Calculated properties

We ran HSE06 ΔSCF on r2SCAN geometries on a Zn atom (neighbours O at 1.97, 2.04 and 2.04 Å; H at 1.58 Å; nearest metal Zn at 2.76 Å; 1.58 Å from the defect) at an O vacancy holding one H (charge -1; as H on metal; the missing O was bonded to 1 In and 2 Zn; nearest metals Zn at 1.8 Å, In at 2.4 Å, Zn at 2.4 Å, In at 3.4 Å and Zn at 3.7 Å) in amorphous In-Zn mixed oxide with a molar In-to-Zn ratio of 1:1 (remark: not checked against measurements; a learned potential made the glass; it may ionize in a larger cell; metals trap two of the electrons, and in HSE06 such forms are almost never as stable as charge +1; without the cell's charged background, about 0.2 eV higher per unit of positive charge) and found that its Zn 2p XPS binding energy shift vs. the mean over Zn atoms in the defect-free film is 0.16 eV.

We ran r²SCAN on heavily doped InGaZnO4 (R3m) in which 1.4×10²¹ arsenic atoms per cm³ replace 11.1% of the indium atoms (Ga and Zn on distinct layers, neutral supercell dopants, host r2SCAN lattice constants, m site symmetry) (remark: not checked against measurements; the cell's shape limits the site symmetry; another form is close in energy, and other methods may prefer it) and found that its average bond length around As is 2.204 Å, its smallest interatomic separation between As and its nearest neighbors (NN) is 1.930 Å, its longest first-neighbour distance around the arsenic atom is 2.515 Å, its displacement of the As atom from its ideal lattice site is 0.22 Å and its average bond length of the replaced host atom before doping is 2.188 Å.

When interstitial H near the a-ZrO2/a-Al2O3 interface (site in a-ZrO2 at 5.8 Å from interface no. 2, bound to 1 O in the +1 state and to 2 Zr in the -1 state) is calculated with HSE (remark: one site in one model; a metastable level; the glass itself may hold the carrier; the H stays a proton, with its electrons on the stack's own atoms; its depth differs with its charge; this method missed its lab check), the (+1/0) charge transition level above the VBM of amorphous ZrO2 is 5.04 eV, the trap level (+1/0) below EC of a-ZrO2 is 0.02 eV, the (+1/0) charge transition level above the VBM of amorphous Al2O3 is 4.67 eV and the trap level (+1/0) below EC of a-Al2O3 is 0.77 eV.

We ran r2SCAN+rVV10 on ZB GaN containing 16.7% calcium and 16.7% tin (cation basis) (zero pressure, one Ga32Ca8Sn8N48 SQS) (remark: not checked against measurements) and found that its total energy relative to the wurtzite structure is 24.5 meV per formula unit.

We ran HSE on Ta on In's site in zinc-blende InP (F-43m) (in its lowest form at each charge) and found that its diagonal component of the isotropic elastic dipole tensor, P11 = P22 = P33 (charge state +2, EF at VBM, positive for lattice expansion) is 0.3 eV.

When Al(CH3)2Cl* dissociation to Al(CH3)Cl* and CH3* on Al–Sc-terminated Al3Sc(111) with an adlayer of 16.4 Al atoms nm⁻² (in-plane cell area 1.16 nm²) is calculated with optB88-vdW//rev-vdW-DF2 (remark: the same calculation in rev-vdW-DF2 missed its lab check on clean surfaces' barriers; the saddle has no imaginary mode on a rigid slab; the surface itself rearranges), the ETS − E(gas-phase reactant) is -1.30 eV.

We ran PW6B95-D3(BJ)//ωB97X-D3(BJ) on the product complex of the gas-phase ligand exchange Rh(acac)(cod) + SiH3N(CH3)2 → Rh(N(CH3)2)(cod) + SiH3OC(CH3)(CHC(CH3)(O)) (singlet; acac: acetylacetonate, cod: 1,5-cyclooctadiene) (remark: not checked against measurements) and found that its ΔH(298 K) relative to separated reactants is -36.0 kJ/mol.

When the reaction HCOOH* → HCO* + OH* on Mo(110) precovered with 2.3 (Cp) per nm² (1.75 nm² cell) is calculated with rev-vdW-DF2 (remark: this method missed its lab check on clean surfaces' barriers; the clean surface's cell may differ in width), the transition-state energy relative to that on the clean surface, both referenced to the gas phase is -0.04 eV.

We ran PBE0-D3(BJ)/SMD//B3LYP-D4 on rupture of the Si-B bond between SiH2(OH) and BH3 in the monoanionic boron-doped silicon cluster by the NH2O⁻ anion in water (3 more waters included explicitly, 1 mol dm⁻³ etchant, proceeds directly with no adduct) (remark: this method missed its lab check; continuum solvation is poor at so high a charge) and found that its Gibbs free energy of the reactant complex relative to the separated reactants at 25 °C is 11.3 kJ/mol, its G(TS1) − G(separated reactants) for H transfer at 25 °C is 116.9 kJ/mol, its relative Gibbs energy of the intermediate (bond unbroken, 25 °C, separated reactants = 0) is 73.4 kJ/mol, its G(TS2) − G(separated reactants), Si–O forming, Si–B breaking, 25 °C is 79.8 kJ/mol and its Gibbs free energy change from the separated reactants to the product complex at 25 °C is -77.0 kJ/mol.

When a single Sn atom adsorbed at a close-packed step of Rh(100) is calculated with transition-state theory on r2SCAN+rVV10 with PBEsol's prefactor (remark: this method missed its lab check on barriers; the program warned about an electronic state; the slab's magnetism may be an artefact), the hop frequency per pathway on the terrace at 25 °C is 0.45 s⁻¹, the hop frequency per pathway on the terrace at 100 °C is 170 s⁻¹, the hop frequency per pathway on the terrace at 250 °C is 140000 s⁻¹ and the hop frequency per pathway on the terrace at 400 °C is 6e+06 s⁻¹.

We ran PBE0-D3(BJ)//ωB97X-D3(BJ) on the gas-phase ion-pair formation e⁻ + SbMe2(NHtBu) → SbMe2⁻ + NHtBu⁺ (rearranged) + e⁻ (remark: not checked against measurements) and found that its 0 K thermochemical limit for the reaction is 6.61 eV.

We ran r2SCAN+rVV10 on a single Bi adatom on one-layer MoTe2 (unreacted on the surface) (remark: this method missed its lab check) and found that its binding energy relative to the free atom (positive = bound) is 0.37 eV.

We ran HSE on an Au–Ga defect pair (Au_Si–Ga_Si) in diamond cubic elemental silicon (energetically preferred configuration in each charge state) and found that its minimum principal component of the elastic dipole tensor, charge state -1, Fermi level at the valence band maximum (positive for expansion) is -4.4 eV, its middle principal elastic dipole moment at charge -1, Fermi level at VBM (sign convention: positive expands the crystal) is 4.2 eV and its maximum eigenvalue of the elastic dipole tensor Pij for q = -1 and EF = E_VBM (positive = expansive) is 12.7 eV.

We ran r²SCAN on Al:CdSe in the wurtzite (P6₃mc) phase at [Al] = 1.1×10²¹ cm⁻³ (6.25% of the Cd sites) (periodic dopant array, charge state q = 0, cell fixed to the undoped r2SCAN+rVV10 lattice, no SOC) (remark: not checked against measurements) and found that its energy shift upon doping of the lowest component of the split valence band maximum is -0.540 eV, its spectral weight of the lowest sublevel of the split valence band edge is 7 %, its doping-induced shift of the second-lowest sublevel of the split valence band edge is -0.066 eV and its spectral weight of the second-lowest sublevel of the split valence band edge is 83 %.

When the reaction BCl2* + H* → BCl* + HCl(g) (elimination from an adsorbed fragment; the group's Cl leaves with the other site's H, and its B atom bonds to that site) at the two atoms of one dimer (Ge-BCl2 and Ge-H) on otherwise H-saturated Ge(001)(2×1) (A = 2.56 nm² per surface cell) is calculated with rev-vdW-DF2//r2SCAN+rVV10 (remark: not checked against measurements; other bonds change too), the Eb,rev referenced to the adsorbed products is 0.38 eV.

When an O atom (neighbours Ga at 1.91 Å (which has 4 O), Zn at 2.05 Å (4 O), In at 2.27 Å (5 O), In at 2.32 Å (5 O); 2.73 Å from the defect) at an O vacancy (charge 0; the missing O was bonded to 3 In; nearest metals In at 1.7 Å, In at 1.9 Å, In at 2.0 Å, In at 3.6 Å and Zn at 3.7 Å) in amorphous 3:1:1 indium-gallium-zinc oxide is calculated with r²SCAN (remark: not checked against measurements; a learned potential made the glass; with the core hole its sign may differ), the O 1s binding energy shift without final-state effects, relative to the O average in the defect-free film is 0.50 eV and the initial-state chemical shift of the O 1s XPS binding energy from the same atom's defect-free value is 0.29 eV.